Computed values

With DD-PBE0 on HSE06 geometries, we obtain for a pair made of a substitutional Ag impurity at the Zn site and a substitutional Mg impurity at the Zn site in wurtzite OZn (charge +1, spin 1, about C1 symmetry, nucleus: Zn with 4 O at 1.95 to 2.02 Å, 3.41 Å from the atom with the most spin) (remark: the isotropic part lacks core polarization) an isotropic hyperfine coupling constant of ⁶⁷Zn of -5.74 MHz and a ⁶⁷Zn anisotropic hyperfine constant b (A∥ = a + 2b) of -0.64 MHz.